Computed values

When Y₃PdMg₂ (P4/mmm) is calculated with PET-OMat-S (machine-learned potential) (remark: without LO-TO splitting), the ω_max(Γ) is 221 cm⁻¹.

When TaTi₂C₂ (P6₃/mmc) is calculated with MACE-MPA-0 (machine-learned potential) (remark: without LO-TO splitting), the ω_max(Γ) is 621 cm⁻¹.

When CoCuAl₂ (P4/mmm) is calculated with PET-OMat-S (machine-learned potential) (remark: without LO-TO splitting), the ω_max(Γ) is 354 cm⁻¹.

We ran PET-MAD-S 1.6 (machine-learned potential) on BeCdGe2As4 (I-42m) (remark: without LO-TO splitting) and found that its ω_max(Γ) is 507 cm⁻¹.